r2SCAN predicts that BeZnSeTe (space group Pmm2) ((010) plane strained biaxially by -3%, remaining dimensions unchanged) has a nearest-neighbor distance averaged over all atoms of 2.334 Å, a smallest first-neighbour distance of tellurium of 2.404 Å and a longest Te bond length in the first coordination shell of 2.543 Å. PBEsol predicts that LaCuSe$_2$ (space group P6$_3$/mmc) has an E$_{onset}$ (α = 10 μm⁻¹) of 2.419 eV, a reflectance at 589 nm of 26.72 %, a n at 589 nm of 3.132, an extinction coefficient at 589 nm of 0.149, a n at 193 nm of 1.401 and an extinction coefficient at 193 nm of 1.733.